Formula & Symmetry & System & Theory & Remark & Result \\
\hline
isolated Ir adatom at the A step of stepped Pd(111) (square microfacet) & - & - & r2SCAN+rVV10 & this method missed its lab check on barriers; the adatom is metastable, as it's lower once it enters or rearranges the surface; functionals disagree on its spin; the slab's magnetism may be an artefact & activation energy for adatom hopping on the upper terrace 0.084 eV; activation energy for adatom hopping along the foot of the step 0.716 eV; step-descent barrier by hopping, from the upper step edge 0.725 eV; Ehrlich–Schwoebel barrier for hopping (step-descent saddle energy minus terrace saddle energy) 0.640 eV; step-descent barrier by exchange, from the upper step edge 0.022 eV; Ehrlich–Schwoebel barrier for exchange (step-descent saddle energy minus terrace saddle energy) -0.063 eV \\
AlN(10-10), with one NH2 on each top Al and one H on each top N & - & reaction N-AlMe(OiPr)* + N2H4 → N-Al(OiPr)(NHNH2)* + CH4 (co-reactant's ligand exchange; following N-H* + AlMe2(OiPr) → N-AlMe(OiPr)* + CH4; the grafted Al is bonded to one N and one NH2 of the surface), 0.93 nm² cell & transition-state theory on HSE06-D3(BJ)//r2SCAN+rVV10 & r2SCAN+rVV10 missed its lab check on barriers; a higher saddle may lie on the way; a lower path may exist & log₁₀ of the first-order rate constant for reaction from the adsorbed state, in s⁻¹, at 300 °C -1.4; log₁₀ of the first-order rate constant for reaction from the adsorbed state, in s⁻¹, at 400 °C 0.7 \\
amorphous La2O3 & - & reaction La-O + H2O → La-OH + H-O of one molecule with one La-O bond, at one 2.39 Å bond picked for a low product, with the attacked La bonded to 6 O, and the leaving O to 3 La at angles of 105° and 106° to the bond & r2SCAN on r2SCAN+rVV10 geometries & the same calculation in r2SCAN+rVV10 missed its lab check on reaction energies; a learned potential made the glass; other bonds change too; the search is unsure in glasses with a metal; the molecule falls apart with no barrier; the attacked bond doesn't fully break & energy change on reaction, starting from the free gas and the gas-free glass (negative when favoured) -1.90 eV \\
α-cristobalite SiO2(101) with 4.9 single silanols per nm² & - & band of the Si-O stretch of OH bonded to Si (the lower in wavenumber of 2 such; 3 modes per cell) at the reacting site after the step Ge-O-H* + HfCl4 → Ge-O-HfCl3* + HCl (earlier: GeCl4 binds at O-H and loses Cl as HCl, then H2O replaces the grafted group's Cl with OH, releasing HCl (three times)), 1.6 nm² cell & rev-vdW-DF2 & such values missed their lab check in r2SCAN+rVV10; the product may have lower forms & intensity-weighted centroid of the harmonic frequencies 887 cm^-1 \\
the gas-phase protolysis AlF2I + HI → AlFI2 + HF & - & - & CCSD(T)//ωB97X-D3(BJ) & the same calculation in ωB97M-V missed its lab check on activation energies; the saddle lies below the separated products; its basis overbinds saddles with such heavy atoms, so the barrier is probably too low & enthalpy of the singlet transition state relative to the separated reactants at 298 K 4.6 kJ/mol \\
bare Cu(111) & - & reaction CCTBA → CO* + C11H10Co2O5* (dissociative adsorption), 0.88 nm² cell & r2SCAN+rVV10 & - & transition-state interatomic distance of the Co–C bond broken in the reaction 2.26 angstrom; lower bound on the imaginary frequency of the transition state 199 cm^-1 \\
solid Bi(C9H18NSe2)3 (C9H18NSe2 has SMILES CCCCN(CCCC)C(=[Se])[Se-]) & - & molecular crystal, space group P-1, 4 formula units per primitive cell, an ordered model of a disordered crystal & r2SCAN+rVV10//rev-vdW-DF2 & the same calculation in rev-vdW-DF2 missed its lab check on differences between like compounds & sublimation energy excluding zero-point and thermal contributions 277.6 kJ/mol; estimated sublimation enthalpy ΔH_sub at 298 K (static ΔE_sub − 2RT) 272.6 kJ/mol \\
isolated Zn adatom at the A step of stepped Au(111) (square microfacet) & - & - & transition-state theory on r2SCAN+rVV10 & this method missed its lab check on barriers; only a scale, as the barrier is under 3 kT & hop-over (roll-over) step-descent rate per path at 400 °C 1.5e+11 s⁻¹ \\
amorphous 10:1:1 indium-gallium-zinc oxide & - & O atom (bonded to 3 In and 1 Zn at 2.03 to 2.28 Å), defect-free, quenched sample 5 & HSE06 on r2SCAN geometries & such values missed their lab check; a learned potential made the glass & electric quadrupole coupling constant C_Q of the O-17 nucleus -3.19 MHz \\
α-Al2O3 & R-3c & C on Al's site next to F on O's site, charge +3, C1 symmetry, local vibrational mode: the 3rd highest of 3, mostly of atoms other than the defect's C and F & RPBE at r2SCAN's lattice & its lab check passed, but had no case like this & harmonic wavenumber ν̃ 1027 cm^-1 \\
a-SnO2 & - & reaction Sn-O + CH3OH → Sn-OCH3 + H-O of one molecule with one Sn-O bond, at one 2.11 Å bond picked as typical, with the attacked Sn bonded to 6 O, and the leaving O to 3 Sn at angles of 104° and 104° to the bond & r2SCAN+rVV10 & this method missed its lab check on reaction energies; a learned potential made the glass; other bonds change too; the search is unsure in glasses with a metal; the molecule falls apart with no barrier; includes a lasting rearrangement of the glass & ΔG_rxn (25 °C, each gas at 1 bar) 4.14 eV; ΔG_rxn (400 °C, each gas at 1 bar) 4.91 eV; ΔG_rxn (900 °C, each gas at 1 bar) 5.88 eV \\
elementary step cyclo[C(CH2)CHCHCHCH]* → cyclo[C(CH2)CCHCHCH]* + H* on D0₂₃-type ZrAl3(110) with Al termination & - & - & harmonic transition-state theory on rev-vdW-DF2 & this method missed its lab check on barriers & 200 °C forward rate constant, log10(k/s⁻¹) 0.7; 300 °C forward rate constant, log10(k/s⁻¹) 2.7; 400 °C forward rate constant, log10(k/s⁻¹) 4.2; base-10 logarithm of the per-site reverse rate constant in s⁻¹ at 300 °C and unit coverages 5.5; log10 of the reactive sticking coefficient at 300 °C 0.0 \\
surface-fluorinated monoclinic HfO2(-111) (F coverage: 18.3 atoms/nm²) & - & ligand transfer F* + TiCl4 → Cl* + TiFCl3, which hands Cl to a top Hf atom (originally bonded to 5 F and 3 O; already with 2 Cl in place of as many F; already 2.8 Å from its original site), 1.31 nm² cell & ωB97M-V//r2SCAN+rVV10 & r2SCAN+rVV10 missed its lab check on barriers; a higher saddle may lie on the way; a ligand has nearly transferred in the adsorbed state; a lower path may exist; a more strongly bound state lies off this path; includes a rearrangement after desorption; the barrier may be largely the molecule's release from another site; the starting surface has a lower form; the surface is metastable, as it has a lower form & overall activation barrier including product desorption (maximum energy increase from any state to a subsequent one) 1.60 eV \\
a regular Si-Si bond near the interface of SiO2 on Si0.75Ge0.25(001) strained to Si & - & 1.5 Å into the Si0.75Ge0.25 from interface 1, total charge 0, reaction: Si-Si + H2O → Si-OH + H-Si & r2SCAN & one path at one site in one model; a route with other bond changes is lower; HSE06 and r2SCAN have different tops; only H's modes are counted; not checked against measurements & ZPE(TS) − ZPE(initial state), H isotope -0.164 eV; zero-point correction to the forward migration or reaction barrier for ²H -0.116 eV; change in reverse barrier height due to zero-point energy, H case -0.071 eV; zero-point vibrational energy correction to the reverse activation barrier, deuterium isotope -0.050 eV; change in reaction energy due to zero-point energy, for hydrogen -0.093 eV; ΔZPE of reaction for D -0.066 eV \\
aqueous oxidation of the Si-P bond of SiH2(OH)-PH2 (a cluster model of phosphorus-doped silicon) by H2O2 with HF & - & 3 further explicit waters, etchant at 1 mol/L, its parts already together, multistep oxidation & DLPNO-CCSD(T)/CBS//B3LYP-D4 plus ωB97M-V/SMD solvation & this method missed its lab check & relative Gibbs energy of the pre-reactive complex (25 °C, separated reactants as zero) 23.9 kJ/mol; free energy of TS1 with respect to the isolated reactants at 25 °C (Si–O formation with 2 H transfers) 56.4 kJ/mol; ΔG(separated reactants → intermediate adduct) at 25 °C 46.4 kJ/mol; Gibbs free energy of TS2 relative to separated reactants (P–O formation, Si–P cleavage, O–O cleavage and 3 H transfers, 25 °C) 85.4 kJ/mol; product-complex free energy at 25 °C, referenced to the free reactants -434.2 kJ/mol \\
MgZnO2 (Pmc2₁) with 12.5% Nb substitution for Mg (2.6×10²¹ cm⁻³) & - & ordered alloy, periodic array of neutral dopants, at the undoped r2SCAN lattice, no spin-orbit coupling & TASK on r2SCAN geometries & not checked against measurements & shift of the valence band maximum on doping, referenced to the host atomic cores -0.139 eV; remaining spectral weight at the top of the valence band 89 %; VBM weight on Nb 0.6 %; valence-band-edge spin splitting ΔEv (minority − majority) 0.020 eV; dopant-induced CB edge shift (host-core reference) -0.262 eV; unfolded spectral weight of the conduction band minimum 55 % \\
aqueous conversion of [Co(C3H4N2)(H2O)5]³⁺ (octahedral, singlet, ligand bound by 1 ring N, protonated at ring N) to [Co(C3H4N2)(H2O)5]³⁺ (octahedral, quintet, ligand bound by 1 ring N, protonated at ring N) & - & ligand, in any protonation state: imidazole & PBE0-D3(BJ)/SMD//B3LYP-D4 with no outer waters & not checked against measurements; a species may have a lower form & ΔG⦵ at 25 °C -27.3 kJ/mol \\
*Ir(CH2CHCH2)(CO)3 → *Ir(CH2CHCH)(CO)3 + *H on NH*-precovered Ir(211), 7.7 NH* nm⁻² & - & 1.82 nm² cell & harmonic transition-state theory on rev-vdW-DF2 & this method missed its lab check on clean surfaces' barriers; the barrier may be far too high, as the path may not begin at the reactant's lowest pose; the barrier may be far too high, as the top wasn't joined to the reactant; no saddle, as the path falls straight to the products; may be too fast, as any rise to the separated fragments isn't counted; further bonds break past the saddle & log10 of the reactive sticking coefficient at 300 °C, neglecting site blocking by the layer 0.0 \\
gas-phase ligand exchange CpMo(CO)2(allyl) + AlH(CH3)2 → CpMo(CO)2H + Al(CH2CHCH2)(CH3)2 & - & - & ωB97M-V//ωB97X-D3(BJ) & not checked against measurements & singlet TS enthalpy at 298 K with respect to the isolated reactants (step 2 of 2) 63.0 kJ/mol \\
indium zinc oxide (amorphous, 5 In per 1 Zn) & - & O atom (bonded to 2 In and 2 Zn; 3.76 Å from the defect) at an O vacancy holding two H (charge +2; as one H on metal and a hydroxyl; the missing O was bonded to 3 In; nearest metals In at 2.0 Å, In at 2.1 Å, In at 2.3 Å, Zn at 3.4 Å and In at 3.6 Å) & r2SCAN & not checked against measurements; a learned potential made the glass; without the cell's charged background, about 0.2 eV higher per unit of positive charge; with the core hole its sign may differ & O 1s binding energy shift in the initial-state approximation, relative to the O mean in the pristine film 0.06 eV; O 1s binding energy shift in the initial-state approximation, relative to the same atom without the defect 0.22 eV \\
W & Im-3m & random distribution of Ir on the W sublattice, 3.0 per 100 lattice sites & PBEsol & - & minimum interatomic distance r_min for Ir-Ir pairs 2.91 angstrom; closest Ir···W contact 2.64 angstrom; minimum interatomic distance r_min for W-W pairs 2.65 angstrom \\
Ge(OH)F2-GeH3 + F⁻ reaction in water (Ge-Ge cleavage, Ge cluster model) & - & 3 further explicit waters, etchant at 1 mol/L, an alternative to the lowest path found, associative path & LC-ωPBE-D3(BJ)/SMD//B3LYP-D4 & this method missed its lab check; the vibrations don't confirm a saddle; ωB97M-V's barriers for Ge and SiGe are far above those from measured etch rates & effective activation Gibbs energy at 25 °C (maximum rise above the lowest preceding minimum, reactants included) 159.1 kJ/mol \\
diamond cubic Si & Fd-3m & Te on Si's site next to a vacancy of Si, charge 0, spin 1, about C3v symmetry, nucleus: Si with 3 Si at 2.35 to 2.37 Å, with the most spin, mean of 3 alike & PBEsol on HSE06 geometries & the ground state is unsure; the isotropic part lacks core polarization & isotropic hyperfine interaction with the ²⁹Si nucleus -169 MHz; anisotropic HF interaction constant b for ²⁹Si (defined by A∥ = a + 2b) -14.2 MHz \\
indium zinc oxide (amorphous, 1 In per 1 Zn) & - & Zn atom (bonded to 4 O; 3.82 Å from the defect) at an O vacancy (charge 0; the missing O was bonded to 4 In; nearest metals In at 1.4 Å, In at 2.0 Å, In at 2.4 Å, In at 2.5 Å and Zn at 3.3 Å) & r2SCAN & such values missed their lab check; a learned potential made the glass & ⁶⁷Zn NMR quadrupolar coupling parameter C_Q -17.6 MHz; quadrupolar asymmetry 0.40 \\